Computed values

formula, symmetry, method, largest long-lived d-shell local moment in the paramagnetic state [μB], largest instantaneous d-shell magnetic moment [μB]
LiTiPtGa, #216, PBEsol+DMFT, 0.000, 1.618